Calculated properties

formula  space group  case  method  volume [Å³/atom]
CuLiS  F-43m, #216  at 8 GPa  PET-OMAD-S (machine-learned potential)  12.5
Al2PSb  R3m, #160  at 8 GPa  SevenNet-l3i5+D3(BJ) (machine-learned potential)  21.9